r2SCAN+rVV10 gives Bi in I41/amd an enthalpy of formation of 0.07 eV/atom.